CsGeO6I in P312, neutral interstitial F (F_i), 27 atoms/cell
functional: PBEsol
total spin moment m_s of the cell: 1 μ_B
largest on-site spin moment: 0.462 μ_B

BeZnI4 in C2, Se substituting for I, 1 in 24
functional: r2SCAN+D4
total spin moment m_s of the cell: 1 μ_B
largest on-site spin moment: 0.426 μ_B